Simulation summary

We ran RPBE//r²SCAN+rVV10 on the reaction P (adatom) + Si (top layer) → P (top layer) + Si (adatom) (incorporation of an adatom) on clean silicon (001) 2×1 surface under an equibiaxial in-plane strain of +1.5% (2.44 nm² cell) (remark: not checked against measurements) and found that its E_incorp (negative if energetically favourable) is -0.30 eV.
We ran harmonic transition-state theory on r²SCAN+rVV10//rev-vdW-DF2 on loss of one H atom from adsorbed SiH3N(CH3)2 to the surface, forming SiH2N(CH3)2* and H*, on Si-terminated Mo3Si(110) (remark: the same calculation in rev-vdW-DF2 missed its lab check on barriers) and found that its 200 °C forward rate constant, log10(k/s⁻¹) is 10.2, its 300 °C forward rate constant, log10(k/s⁻¹) is 10.8, its 400 °C forward rate constant, log10(k/s⁻¹) is 11.2 and its log10 of the reaction probability per incident gas molecule at 300 °C is 0.0.
When layered hexagonal AlN alloyed with B (4.17% of the cation sublattice), flat layers imposed (clamped to the wurtzite phase's (0001) plane at 0% biaxial strain, one quasi-random Al46B2N48 cell) is calculated with r²SCAN+rVV10 (remark: not checked against measurements), the lattice parameter a is 3.082 Å and the unit-cell edge c is 4.484 Å.
When beryllium incorporated on the gallium sublattice in indium gallium zinc oxide (space group R3m) (ordered model, charge -1, no free-carrier scattering, 1e20 defects/cm³) is calculated with r²SCAN + T-matrix and Boltzmann transport (remark: this method missed its lab check on dopants that give free carriers; the real, disordered material conducts heat much less well), the ⟨τ_ph-def⁻¹⟩ at 0.5 THz (mass difference only) is 0.0042 ns⁻¹, the ⟨τ_ph-def⁻¹⟩ at 1 THz (mass difference only) is 0.063 ns⁻¹, the ⟨τ_ph-def⁻¹⟩ at 1.5 THz (mass difference only) is 0.31 ns⁻¹, the ⟨τ_ph-def⁻¹⟩ at 2 THz (mass difference only) is 0.85 ns⁻¹, the ⟨τ_ph-def⁻¹⟩ at 3 THz (mass difference only) is 1.5 ns⁻¹ and the ⟨τ_ph-def⁻¹⟩ at 4 THz (mass difference only) is 4.1 ns⁻¹.
We ran transition-state theory on optB88-vdW//r²SCAN+rVV10 on tetrakis(dimethylamido)zirconium adsorbed on a full inhibitor layer of acetic acid (bound by AcOH → C2H3O2* + ½ H2; 5.6 per nm²), less one molecule per cell, on clean TiN(100) (1.78 nm² cell, gas at 10 Pa) (remark: not checked against measurements; its electronic state is in doubt; with estimated vibrations) and found that its log10(θ) at adsorption-desorption equilibrium for the intact molecule, 250 °C, reactions ignored is -2.2.
We ran transition-state theory on rev-vdW-DF2//r²SCAN+rVV10 on the reaction WF6 → WF5* + F* at a full inhibitor layer of aniline (bound by aniline + OH* → C6H6N* + H2O; 4.5 per nm²), less one molecule per cell, on amorphous Al2O3 with 7.2×10¹⁴ OH/cm² (1.11 nm² cell, gas at 10 Pa) (remark: not checked against measurements; an unconfirmed saddle; one patch of a glass that a learned potential made; the slab has a lower form; with estimated vibrations) and found that its log10[k(400 °C)/s⁻¹] for the adsorbed precursor state reacting is -0.4.
When the gas-phase ion-pair formation e⁻ + SnCl3(NEt2) → SnCl2(NEt2)⁺ (as loosely held pieces) + Cl⁻ + e⁻ is calculated with B2GP-PLYP-D3(BJ)//ωB97X-D3(BJ) (remark: not checked against measurements), the E_th (thermochemical, 0 K) is 5.71 eV.
When aqueous [Ga(S2O3)(H2O)5]⁺ (octahedral, singlet, ligand bound by 1 S; ligand, in any protonation state: thiosulfate) is calculated with ωB97M-V/SMD//B3LYP-D4 with 12 explicit outer waters, the total intrinsic atomic orbital (IAO) charge on the outer waters is 0.51 e.
We ran HSE06 on r²SCAN geometries on an O atom (bonded to 2 In and 2 Zn; 3.69 Å from the defect) at interstitial H (charge -1; as H on metal; nearest metals Zn at 1.6 Å, Zn at 1.6 Å, In at 2.7 Å, Zn at 3.1 Å and Zn at 3.2 Å) in amorphous mixed oxide of indium, gallium and zinc in the atomic proportions 1:3:6 (remark: such values missed their lab check; a learned potential made the glass; usually not the lowest form at this charge; includes a lasting rearrangement of the glass) and found that its ¹⁷O quadrupole coupling C_Q (eQV_zz/h) is -3.53 MHz.
When the electron-induced cleavage of a free Bi(SH)3 molecule into neutral Bi(SH)2, the SH⁺ fragment ion and 2 outgoing electrons is calculated with ωB97M-V//ωB97X-D3(BJ) (remark: not checked against measurements), the E_th (thermochemical, 0 K) is 12.67 eV.
When Hf6PtAl2 (space group P-62m) (r2SCAN structure) is calculated with HSE06 + Boltzmann transport with a constant mean free path (remark: the same calculation in r2SCAN missed its lab check; so anisotropic that a polycrystal's value can lie far from the mean), the apparent carrier conc. n_Hall at 295 K (from magnitude of avg. R_H) is 1.58 ×10²² cm⁻³ and the Hall mobility per nm of mean free path at 295 K is 2.67 cm²/Vs.
We ran scalar-relativistic Hartree-Fock on an isolated neutral Be–Ti atom pair (lowest electronic state found, relative to the separate atoms) (remark: not checked against measurements) and found that its two-body interaction energy at 2.2 Å separation is 0.779 eV.
We ran r²SCAN+rVV10 on wurtzite AlN doped with B (25% of all cation sites), with the dopants filling adjacent c-planes in sequence (stress-free, Al36B12N48 cell) and found that its cell volume per cation is 19.54 Å³, its ratio of lattice constants c/a is 1.528 and its average internal cell parameter u, in units of c is 0.3713.
When the reaction Ti-O + H2O → Ti-OH + H-O of one molecule with one Ti-O bond in amorphous SrTiO3 (at one 1.8 Å bond picked for a low transition state, with the attacked Ti bonded to 5 O, and the leaving O to 1 Ti and 3 Sr at angles of 100°, 100° and 106° to the bond) is calculated with PBE0-D3(BJ) on r²SCAN+rVV10 geometries (remark: barely checked against measurements; a learned potential made the glass; other bonds change too; probably about 0.2 eV too low, to judge by coupled cluster on molecules; the search is unsure in glasses with a metal; includes the molecule's move from another atom, where it may react more easily; the attacked bond doesn't fully break; a higher saddle may lie on the way), the energy barrier relative to the most stable pre-reaction complex at the bond is 0.27 eV.
We ran r²SCAN+rVV10 on the reaction GeH4(g) → GeH3* + H* (dissociative adsorption; GeH3 goes to the C atom and H to the Si atom) at an atom of a step's edge and the lower terrace's nearest (bare Si and bare C) on otherwise H-terminated 4H-SiC(000-1) with bilayer steps (2.62 nm² cell) and found that its Ge-C internuclear distance across the new bond in the optimized product structure is 2.02 Å and its H-Si internuclear distance across the new bond in the optimized product structure is 1.48 Å.
When Mo(NMe2)4 adsorbed on hydroxylated monoclinic ZrO2(-111), with 4.5 bridging OH per nm² (coverage 0.75 per nm², intact) is calculated with HSE06-D3//r²SCAN+rVV10 (remark: not checked against measurements; at best metastable, as a reacted form is lower in r2SCAN+rVV10; a bond of the surface opens), the adsorbate binding energy E_b (more negative = stronger binding) is -1.66 eV.